Simulation summary

YHg [Pm-3m] / derived from the RPA on formation and cohesion (on PBEsol's orbitals) / compound formation energy per mercury atom in the random phase approximation: -1.26 eV